At the LAK on r2SCAN geometries level, InGaZnO4 (space group R3m) doped with 3.1×10²¹ cm⁻³ Ti on 25% of the Zn sites (Ga and Zn on separate crystal planes, periodically arranged neutral dopants, cell fixed to the undoped r2SCAN one, site point group m, spin-orbit interaction omitted) (remark: not checked against measurements; another form is close in energy, and other methods may prefer it; the valence band edge is ill-defined) shows an average position of the lowest majority-spin Ti d state in the conduction band above E_VBM of 3.19 eV, an Ed,min − EV for the lowest majority-spin Ti d level in the conduction band of 3.05 eV, an E_top(lowest majority-spin Ti d, CB) − E_VBM of 3.28 eV, an occupation of the lowest conduction-band Ti d level in the majority spin channel of 100 % and a Ti-projected weight of the lowest spin-majority Ti d state in the conduction band of 84 %.